{"formula": "tetragonal CrPt2Al", "sg": "P4/mmm", "xc": "HSE06", "volume [Å³/atom]": 14.7}